Simulation summary

| crystal | symmetry | functional | formation energy [eV/atom] | experimental value |
|---|---|---|---|---|
| TlSr2O3Cl | P-6m2 | DFT (r2SCAN) | -2.26 | - |
| Sm5CuPb3 | P63/mcm | DFT (r2SCAN) | -0.65 | - |
| cubic CoCuAl2 | Fm-3m | DFT (r2SCAN) | -0.34 | - |
| orthorhombic YFe2AsN | Cmcm | DFT (r2SCAN) | -0.80 | - |
| trigonal ZnCo7O8 | P3m1 | r²SCAN+U | -1.29 | - |
| SrMnO3 | C2221 | r²SCAN+U | -2.55 | - |
| rhombohedral Ge2O3Br2 | R-3 | r²SCAN+D4 | -1.30 | - |
| trigonal MnPd2O6 | P-31m | r²SCAN+U | -0.93 | - |
| rhombohedral LaBO3 | R-3c | DFT (PBE) | -3.05 | - |
| Na4TeO5 | C2/c | DFT (PBE) | -1.48 | - |
| monoclinic CsCd2AlTe4 | P2 | DFT (r2SCAN) | -0.72 | - |
| NbI4 | Cmc21 | r²SCAN+rVV10 | -0.57 | formation enthalpy = -260 kJ/mol |
| monoclinic BiB2O3F3 | Cm | hybrid DFT (HSE06) | -2.42 | - |
| tetragonal VSb2 | I4/mcm | DFT (LDA) | -0.12 | - |
| trigonal ZrSnCl6 | P-31c | DFT (r2SCAN) | -1.75 | - |
| In2Ti2O5 | C2/m | hybrid DFT (HSE06) | -2.29 | - |
| CsFeTiO4 | Ima2 | r²SCAN+U | -2.44 | - |
| tetragonal ZrOTe | P4/nmm | r²SCAN+rVV10 | -2.41 | - |
| tetragonal Cu2ZnGeS4 | P-42m | DFT (r2SCAN) | -0.17 | - |
| trigonal LaBe3As3 | P-31m | DFT (r2SCAN) | -0.66 | - |
| orthorhombic Cs2SnO3 | Cmcm | r²SCAN+rVV10 | -1.83 | - |
| hexagonal YIrSn | P-62m | DFT (r2SCAN) | -0.91 | - |
| monoclinic La(OH)3·H2O | P2_1 | r²SCAN+D4 | -1.79 | - |
| orthorhombic SiO2 | Immm | DFT (r2SCAN) | -2.89 | SiO2 (α-quartz, P3121): formation enthalpy = -911 kJ/mol (298 K) |